DFT results

crystal	space group	lab value	method	remark	formation energy [eV per atom]
C7Ge4Si	P3m1, #156	-	PET-OMat-S (machine-learned potential)	-	0.8
Hf3NbCN3	Pmmm	-	DFT (PBEsol)	-	-1.5
InSiO3	P-31m	-	DFT (r2SCAN)	-	-2.1
ScIrRhGa	F-43m, #216	-	RPA@PBEsol	doubtful: it includes the strain energy of another functional's geometry	-0.9
chalcopyrite GaAlAs2	I-42d	-	DFT (PBEsol)	-	-0.4
LaCu2InO4	P-3m1, #164	-	RPA@r²SCAN	-	-1.8
V2Fe	Cmcm	-	MACE-MPA-0 (machine-learned potential)	-	-0.1
ordered Au2Te0.5Se0.5	P4mm, #99	-	vdW-DF3-opt1	-	0.1
In2Al5As4P3	R3m	-	PBEsol+D3(BJ)	doubtful: it includes the strain energy of another functional's geometry	-0.3
Zr8CuRuRh2	I4/mmm, #139	-	DFT (PBEsol)	-	-0.4
HfAg2Zn	Fm-3m, #225	-	DFT (LDA)	-	-0.1
ordered AuSI0.25Br0.75	P1, #1	-	rVV10	-	-0.3
WTa2Mo6	P-31m, #162	-	DFT (PBEsol)	-	-0.1
ordered Mg0.5Zn0.5La	Fm-3m, #225	-	DFT (PBEsol)	-	-0.1
ZrRu4Ga3	P4/mmm	-	MACE-MPA-0 (machine-learned potential)	-	-0.4
KGaSiS4	I-4, #82	-	DFT (PBEsol)	-	-0.9
In3Ga2Al2Sb7	I-4m2, #119	-	vdW-DF-cx	doubtful: it includes the strain energy of another functional's geometry	-0.1
ordered HfSb0.75As0.25Bi	I4mm, #107	-	DFT (PBEsol)	-	-0.2
B3AlP3As	Amm2, #38	-	MS0	-	-0.2
Mo3Ru2Ni	P-6m2, #187	-	hybrid DFT (HSE06)	-	0.2
Rh5Co	P4/mmm, #123	-	DFT (LDA)	doubtful: it includes the strain energy of another functional's geometry	0.0
Tl2PbI4	C2/m, #12	-	DFT (LDA)	doubtful: it includes the strain energy of another functional's geometry	-0.8
TaPt2	Immm	-	DFT (LDA)	-	-0.8
lithium oxide	P42/mnm, #136	Li2O (Fm-3m): formation enthalpy = -143.1 kcal/mol, or -2.068 eV/atom (298.15 K)	RPA@r²SCAN	-	-2.0
Pd2P	Fm-3m, #225	-	hybrid DFT (HSE06)	-	-0.5
Y4Au3Zn	P4/mmm	-	r²SCAN+SOC	-	-0.8
TiRuGe	P-62m	-	DFT (LDA)	doubtful: it includes the strain energy of another functional's geometry	-0.7
SrMgO4	C2, #5	-	WC	-	-1.9
CaBi2O4	R-3m, #166	-	r²SCAN+rVV10	-	-1.8
KO2F2	C2/m, #12	-	AM05	doubtful: it relaxed to a cell whose proportions differ from the given one's by over 8%	-1.2
TiIr	P4/mmm, #123	-	DFT (LDA)	doubtful: it includes the strain energy of another functional's geometry	-0.9
In4GaN5	I-4	-	r²SCAN+SOC	-	-0.2